tetragonal TbPO4 [I41/amd] | HSE06 (remark: the highest polar mode's) | TO phonon frequency at Γ 1071 cm-1
zinc-blende ZnS [F-43m] | vdW-DF2 | TO phonon frequency at Γ 235 cm-1 [observed: zone-centre TO phonon = 274 cm⁻¹ (zincblende)]
monazite-type VLaO4 | revPBE+D3 (remark: the highest polar mode's) | TO phonon frequency at Γ 861 cm-1
rock-salt CaS [Fm-3m] | LDA | TO phonon frequency at Γ 242 cm-1 [observed: zone-centre TO phonon = 229 cm⁻¹]